{"formula": "free-standing (-101) slab of monoclinic (P21/c) ZrO2 with 8 cation layers", "case": "35 Å² surface cell, 5 H2O added to each of the top and bottom faces", "xc": "PBEsol on r2SCAN+rVV10 geometries", "remark": "not checked against measurements", "relative energy (references: bulk monoclinic P21/c and free H2O, 0 K) [meV per cation]": -261.5}
{"formula": "freestanding (001)-oriented antipolar Pbca HfO2 thin film with a thickness of 6 cation layers", "case": "indexed in a 10.0 × 5.2 × 5.0 Å basis, double-sided H2O adsorption, 5 per side per 52 Å² cell", "xc": "LDA on r2SCAN+rVV10 geometries", "remark": "not checked against measurements", "relative energy (references: bulk monoclinic P21/c and free H2O, 0 K) [meV per cation]": -145.2, "parent bulk phase energy with the monoclinic (P21/c) bulk set to zero [meV per cation]": 28.9}